Computed values

Task: estimate the HSE06 result for near-interface oxygen vacancy in a-HfO2/a-In2O3 (distance to interface 2 = 0.5 Å, in a-In2O3, nearest neighbors 1 × Hf, 2 × In) (remark: one site in one model; a nearby site is lower; a lower state of another sort isn't counted; not converged with the cell's size; a lower structure may be missing; this method missed its lab check).
Answer: effective correlation energy U (charge +1) -0.85 eV

Q: What does harmonic transition-state theory on optB88-vdW//rev-vdW-DF2 give for the reaction RhH(CO)2* → Rh(CO)2* + H* on Rh(111) (remark: the same calculation in rev-vdW-DF2 missed its lab check on barriers)?
A: The log10 of the forward rate constant in s⁻¹ (200 °C) is 11.7, the log10 of the forward rate constant in s⁻¹ (300 °C) is 12.1, the log10 of the forward rate constant in s⁻¹ (400 °C) is 12.3 and the log10 of the backward rate constant in s⁻¹ (300 °C, per site at unit coverages) is 11.0.